[r2SCAN+rVV10] Hf₀.₅Zr₀.₅O₂:Sc (Pca2₁, 18.8% cation-site substitution, 4.69% of O sites vacant for charge balance), no applied stress, random alloy modelled by one Hf₁₃Zr₁₃Sc₆O₆₁ SQS, single-domain, axis convention: 1 the longest axis, 3 parallel to P on the fluorite-referenced branch (remark: not checked against measurements; the polar phase is strongly distorted; a more distorted form of the stress-free polar phase is lower): stiffness tensor element c44 = 68 GPa, stiffness tensor element c55 = 56 GPa, stiffness tensor element c66 = 82 GPa
[ωB97M-V//ωB97X-D3(BJ)] gas-phase dissociative electron attachment e⁻ + SeCl(OEt) → Se(OEt)⁻ + Cl (remark: not checked against measurements): minimum energy thermochemically required for the reaction at 0 K = 0.83 eV
[ωB97M-V without VV10//ωB97X-D3(BJ)] gaseous BMe(NMe3), name: methyl(trimethylamine)boron (remark: not checked against measurements): static isotropic electronic polarizability α_iso = 14.0 Å^3
[ωB97M(2)//PBE0-D3(BJ)] gas-phase reaction GeCl3(OtBu) → GeCl3(OH) + Me2C=CH2 (remark: not checked against measurements): ΔH‡ (298 K), one step = 199.9 kJ mol⁻¹